Computed values

PBEsol predicts that the indium aluminum oxide InAlO3 (R32, No. 155) (-1.5% uniaxial strain along [1-100]) has an energy relative to the unstrained cell of 2.039 meV/atom and a uniaxial stress, positive in tension of -3.944 GPa.
MACE-MPA-0 (machine-learned potential) gives α-BiFeO3 (+2% biaxial strain in the (0001) plane) an energy relative to the unstrained cell of 9.058 meV/atom and a mean in-plane stress, positive in tension of 5.423 GPa.
r2SCAN predicts that BC2N (P222_1, No. 17) (-2.4% biaxial strain in the (010) plane, other dimensions held) (remark: doubtful: it includes the strain energy of another functional's geometry) has an energy relative to the unstrained cell of 26.97 meV/atom.
PBEsol predicts that cadmium thiogallate (CdGa2S4) (-1.5% uniaxial strain along [100]) has an energy relative to the unstrained cell of 0.634 meV/atom and a uniaxial stress, positive in tension of -0.549 GPa.
PET-MAD-S 1.6 (machine-learned potential) predicts that the strontium hafnium titanium oxide Sr2HfTiO6 (I4/m, No. 87) (+2.4% biaxial strain in the (110) plane, other dimensions held) has an energy relative to the unstrained cell of 18.50 meV/atom and a mean in-plane stress, positive in tension of 9.091 GPa.
PET-OMat-S (machine-learned potential) gives SSeZn2 (P-4m2, No. 115) (+3% biaxial strain in the (001) plane) an energy relative to the unstrained cell of 9.635 meV/atom and a mean in-plane stress, positive in tension of 2.257 GPa.
PBE+D3(BJ) gives As3In4P (R3m, No. 160) (+4.5% biaxial strain in the (0001) plane) an energy relative to the unstrained cell of 37.92 meV/atom and a mean in-plane stress, positive in tension of 4.423 GPa.
PET-OMat-S (machine-learned potential) predicts that AsGaIn2Sb2 (Pmn2_1, No. 31) (+2.4% uniaxial strain along [100]) has an energy relative to the unstrained cell of 3.349 meV/atom and a uniaxial stress, positive in tension of 1.394 GPa.
MACE-MPA-0 (machine-learned potential) predicts that an isolated sheet of Sc2SeTe2 (+2.4% uniaxial strain in its plane, at right angles to a shortest lattice vector) has an energy relative to the unstrained cell of 3.317 meV/atom and a uniaxial stress, positive in tension of 1.518 N/m.
PET-OMAD-S (machine-learned potential) gives the titanium platinum silicide Ti3PtSi4 (Pm, No. 6) (+2% biaxial strain in the (001) plane, other dimensions held) an energy relative to the unstrained cell of 12.21 meV/atom and a mean in-plane stress, positive in tension of 6.375 GPa.
PBEsol gives a sheet of AlN (-0.8% uniaxial strain along a shortest lattice vector) an energy relative to the unstrained cell of 0.970 meV/atom and a uniaxial stress, positive in tension of -0.913 N/m.
PET-MAD-S 1.6 (machine-learned potential) gives AlB4N5 (R3m, No. 160) (-2% biaxial strain in the (10-10) plane) an energy relative to the unstrained cell of 14.09 meV/atom and a mean in-plane stress, positive in tension of -17.45 GPa.